[r2SCAN+SOC] Rh4Pt5Zn(110) surface [P4/mmm, #123], 3.9 Å film: E_vac − E_F = 5.4 eV
[GGA-PBEsol] WSnS4, tin-site chromium (CrSn) in a sheet, 1 in 6: E_vac − E_F = 5.8 eV
[GGA-PBEsol] Ti2GaN(11-20) surface [R3m, #160], 8.9 Å film: E_vac − E_F = 3.3 eV
[r²SCAN] HfNb2VC4 [I4/mmm], (100) surface, 8.9 Å film (remark: doubtful): E_vac − E_F = 3.6 eV
[r²SCAN] Mn2CoZn(110) surface [P4mm, #99], 4.0 Å film: E_vac − E_F = 4.5 eV
[GGA-PBEsol] Mo2CoNi2Si4(11-20) surface [P-3m1, #164], 3.8 Å film: E_vac − E_F = 4.7 eV
[WC] Ca4Ag2ZnGa [R-3m], (11-20) surface, 7.7 Å film: E_vac − E_F = 2.4 eV
[GGA-PBEsol] CrPd2Au6(001) surface [C2/m, #12], 12.1 Å film (remark: not the ground state): E_vac − E_F = 5.2 eV